DFT results

Compound; System; Functional; Remark; log10 of the reaction rate per bond in 1/s from the Eyring equation at 80 °C with 1 M etchant
aqueous-phase scission of the silicon–germanium bond in Si(OH)₃-Ge(SiH₃)₃ (a molecular model for SiGe) by the HF₂⁻ ion; 3 additional explicit H₂O, etchant at 1 mol L⁻¹, associative reaction path; LC-ωPBE-D3(BJ)/SMD//B3LYP-D4; "this method missed its lab check; the change with temperature is unreliable; ωB97M-V's barriers for Ge and SiGe are far above those from measured etch rates"; 3.0
Si-N bond scission by aqueous HF in SiF₃-N(SiH₃)₂ (a model cluster for Si3N4); no further explicit waters, etchant at 1 mol/L, associative path; PBE0-D3(BJ)/SMD//B3LYP-D4; "this method missed its lab check; the change with temperature is unreliable; ωB97M-V's Si-N barriers are far below those from measured etch rates"; -1.9